Calculated properties

Task: estimate the r2SCAN result for the (221) surface of LuSc2WRu4 (space group P4/mmm).
Answer: specific surface energy 2.44 J/m2

Task: estimate the r2SCAN+rVV10 result for InBi3 (space group I-42d).
Answer: ΔHf 0.10 eV per atom

Task: estimate the r2SCAN+D4 result for Y2O2Te (space group I4/mmm, tetragonal).
Answer: ΔHf -3.30 eV per atom

Q: What does LDA give for ordered PtIn0.75Ga0.25 (space group Pmm2, orthorhombic)?
A: The crystallographic density Dx is 13.27 g/cm^3, the formation energy ΔEcp relative to the most competing phases is 34 meV per atom and the DOS(EF) is 0.28 per eV per atom.